## Cs$_6$Ta$_3$Ni$_3$Cu$_2$Zn$_2$As$_{10}$ [P$\bar{4}$m2]
DFT-r2SCAN results
volume: 27.2 Å³/atom

## cadmium beryllium sulfide CdBe$_2$S$_3$ [Cmc2$_1$], (310)-oriented surface
r2SCAN+rVV10 results
surface energy: 0.68 J/m2

## Gd25Rh53 [P-3m1]
DFT-r2SCAN results
formation energy: -0.71 eV/atom

## Ni2V4MoO15 [C2/m]
r2SCAN+U+rVV10 results
remark: the magnetic order is undecided
largest atomic moment: 1.68 μB
magnetisation: 0.00 T
lead of parallel spins over the best other order: -1 meV per magnetic atom

## Hg$_2$In$_{30}$O$_{46}$(O$_2$) [P1]
DFT-r2SCAN results
shear modulus: 57 GPa
Young's modulus: 152 GPa

## Cs2CdSe2 [Ibam]
r2SCAN+rVV10 results
volume: 37.9 Å³/atom

## MgRu3Os3Al2Si7 [P-1]
DFT-HSE06 results
computed least direct gap: 0.85 eV
computed band gap with spin-orbit coupling: 0.82 eV

## Ca3Sc8ThO16 [P21], no spin
DFT-r2SCAN results
volume: 11.9 Å³/atom

## potassium manganese selenide KMn$_4$Se$_8$ [R$\bar{3}$m]
DFT-r2SCAN results
largest atomic moment: 3.77 μB
magnetisation: 0.49 T
size of the spin polarisation at Fermi level: 100 %
lead of parallel spins over the best other order: 70 meV per magnetic atom

## PoO$_2$(110) slab [Fm$\bar{3}$m]
r2SCAN+rVV10 results
surface energy: 0.81 J/m2

## lithium rhenium oxide LiReO$_3$ [P2/c]
DFT-r2SCAN results
shear modulus: 82 GPa
Young's modulus: 206 GPa

## Na3CuTe2 [I4132]
a learned potential, on slabs that it relaxed and DFT didn't results
mean surface energy of the equilibrium shape, from slabs that a learned potential relaxed and DFT didn't: 0.31 J/m²
share of the equilibrium shape on its main form of face, from slabs that a learned potential relaxed and DFT didn't: 51 %
flatness of the equilibrium shape, from slabs that a learned potential relaxed and DFT didn't: 1
elongation of the equilibrium shape, from slabs that a learned potential relaxed and DFT didn't: 1
sphericity of the equilibrium shape, from slabs that a learned potential relaxed and DFT didn't: 0.97

## intermetallic Li$_7$RuBi [P3m1]
DFT-PBEsol results
shear modulus: 12 GPa
Young's modulus: 32 GPa

## cinnabar-type HgSe
DFT-r2SCAN results
formation energy: -0.26 eV/atom
experiment: HgSe (sphalerite, F-43m): formation enthalpy = -59.413 kJ/mol (298 K)

## mercury telluride Hg$_{17}$Te$_2$ [P$\bar{3}$m1]
r2SCAN+rVV10, with faces that a learned potential relaxed and DFT didn't results
formation energy of a 5 nm particle, from slabs that a learned potential relaxed and DFT didn't: 0.090 eV per atom

## strontium hafnium oxide Sr$_2$HfO$_4$ [P4$_2$/ncm]
DFT-r2SCAN results
density: 6.51 g/cm³
energy above competing phases: 11 meV/atom
cohesive energy: 6.49 eV/atom